DFT results

formula	space group	case	method	calculated lowest direct bandgap [eV]	observed
InAlPAs	Pmm2	+0.75% uniaxial strain along [001]	DFT (r2SCAN)	1.316	-
tetragonal LuYPSbO₈	I4̄m2, tetragonal	-	hybrid DFT (HSE06)	4.779	-
monoclinic Ba₂YAu₅S₆ (barium yttrium gold sulfide)	C2/m, monoclinic	-	DFT (PBEsol)	0.875	-
chalcopyrite AgGaS2	I-42d	-4.5% biaxial strain in the (001) plane, other dimensions held	DFT (PBEsol)	1.224	unstrained AgGaS2 (I-42d): band gap = 2.73 eV (direct)
rhombohedral SrPdH₆ (strontium palladium hydride)	R3̄m, rhombohedral	-2.25% uniaxial strain along [0001]	WC	2.473	-
monoclinic In₃AlS₂Se₄	Cm, monoclinic	on the lattice of AlGa3S2Se4	hybrid DFT (HSE06)	2.261	-
Sc2S3	C2/m	-2.25% uniaxial strain along [010], other dimensions held	WC	1.128	unstrained Sc2S3 (Fddd): band gap = 2.8 eV
tetragonal BiYO₂F₂	P4̄m2, tetragonal	-	TM	3.146	-
Bi2Sb4O8Se	P-1	-	hybrid DFT (HSE06)	2.768	-
trigonal lanthanum oxyselenide (La₂O₂Se)	P3̄m1, trigonal	-	revTPSS	2.538	-
4H-ZnS	P63mc	+6.75% shear strain between [1-100] and [11-20]	r2SCAN+D3(BJ)	2.629	unstrained ZnS (4H, P63mc): band gap = 3.85 eV
cubic AgRb₂AsF₆	Fm3̄m, cubic	on the lattice of Rb2NaAsF6	DD-r2SCANH	6.416	-
tetragonal Bi₃S₃O₂	I4/mmm, tetragonal	-	DFT (LDA)	0.287	-
rhombohedral Cd₂AlBiO₆ (cadmium aluminum bismuth oxide)	R3, rhombohedral	-	hybrid DFT (HSE06)	2.033	-
double perovskite Cs2AgSbBr6	Fm-3m	-	DFT (LDA)	1.803	-
trigonal Be₄Hg₂S₃Se₃	P3m1, trigonal	-	hybrid DFT (HSE06)	2.004	-
rhombohedral CsRhSe₂ (cesium rhodium selenide)	R3̄m, rhombohedral	-	revTPSS	1.039	-
orthorhombic disodium diselenide (NaSe)	Cmce, orthorhombic	-	B3LYP	2.436	-
rhombohedral cadmium(II) selenide (CdSe)	R3m, rhombohedral	-	DFT (PBEsol)	0.508	CdSe (P63mc): band gap = 1.74 eV (300 K)
Ba2HfS4	I4/mmm	-	hybrid DFT (HSE06)	1.780	-
AlInWO6	P312	-1% biaxial strain in the (10-10) plane	PBE0	4.744	-
trigonal RbAgTiF₆ (rubidium silver titanium fluoride)	P312, trigonal	-	r2SCAN+D3(BJ)-ATM	2.981	-
AgCuAl2Te4	I-4	+2% biaxial strain in the (100) plane	DFT (LDA)	0.839	-
orthorhombic FrK₃I₄ (francium potassium iodide)	Cmmm, orthorhombic	-	hybrid DFT (HSE06)	4.669	-